First-principles data

With RPBE, we obtain for ordered Sn0.5Si0.5C (P3m1, no. 156) a mean electron mass of 0.41 electron masses. Calculations on Sn2Hf2S7Se (Cm, no. 8) (+1% biaxial strain in the (001) plane) with DFT (PBEsol) (remark: doubtful: the gap is so narrow that the bands may be inverted) yield a mean electron mass of 0.62 electron masses. With DFT (r2SCAN), we obtain for ordered In0.25Ga0.75As (P3m1, no. 156) a mean electron mass of 0.04 electron masses. With DFT (r2SCAN), we obtain for InZn2LiS4 (I-42m, no. 121) (at 0.5 GPa) a mean electron mass of 0.25 electron masses. Calculations on rutile-type ZrO2 with DFT (PBEsol) (remark: doubtful) yield a mean electron mass of 0.79 electron masses. With DFT (PBEsol), we obtain for hexagonal La2O2S (P-3m1) a mean electron mass of 0.93 electron masses. With DFT-LDA, we obtain for spinel Al2CdO4 (Fd-3m, no. 227) (-1.6% uniaxial strain along [001]) a mean electron mass of 0.31 electron masses. With DFT (r2SCAN), we obtain for V2LaLiO7 (I-4m2, no. 119) (+1% uniaxial strain along [110]) a mean electron mass of 0.50 electron masses. With DFT (PBEsol), we obtain for ZnMgSi2N4 (P2_1, no. 4) (+1.5% biaxial strain in the (001) plane) a mean electron mass of 0.34 electron masses. With DFT (PBEsol), we obtain for CdAl4O7 (C2/c) a mean electron mass of 0.39 electron masses. Calculations on K3SbTe4 (R3c) with DFT (PBE) yield a mean electron mass of 0.46 electron masses. Calculations on a nanosheet of ordered MoS1.5Se0.5 with GFN1-xTB (tight binding) yield a mean electron mass of 0.55 electron masses. Calculations on AlScGaInO6 (Cm, no. 8) (-0.75% biaxial strain in the (001) plane) with DFT (PBEsol) yield a mean electron mass of 0.33 electron masses. Calculations on B3P2As (I-4m2, no. 119) (+1% uniaxial strain along [100]) with DFT (r2SCAN) yield a mean electron mass of 0.32 electron masses. Calculations on Al2InSb3 (P1, no. 1) with DFT (PBE) (remark: doubtful: it relaxed to a cell whose proportions differ from the given one's by over 8%) yield a mean electron mass of 0.04 electron masses. With DFT (PBE), we obtain for cubic ZnRbF3 a mean electron mass of 0.42 electron masses. With WC, we obtain for Nowotny–Juza ZnLiP (+0.75% uniaxial strain along [110]) (remark: doubtful) a mean electron mass of 0.32 electron masses. Calculations on B3Al5N8 (Cm, no. 8) with DFT (PBE) yield a mean electron mass of 0.76 electron masses. With DFT (r2SCAN), we obtain for ZrCs2Br3I3 (R3m, no. 160) (+3% biaxial strain in the (0001) plane, other dimensions held) (remark: doubtful) a mean electron mass of 1.73 electron masses. With DFT (r2SCAN), we obtain for Al2LuLaO6 (P4/mmm, no. 123) a mean electron mass of 0.51 electron masses. Calculations on ScYO3 (P6_3/mmc, no. 194) with DFT (PBE) yield a mean electron mass of 0.93 electron masses. With DFT-LDA, we obtain for InB2N3 (Fmm2, no. 42) a mean electron mass of 0.39 electron masses. With GFN1-xTB (tight binding), we obtain for B2NP (P-6m2, no. 187) (remark: doubtful: it relaxed to a cell whose proportions differ from the given one's by over 8%) a mean electron mass of 0.20 electron masses. Calculations on In5AlP6 (P-4m2) (+2.4% uniaxial strain along [001]) with LAK yield a mean electron mass of 0.13 electron masses.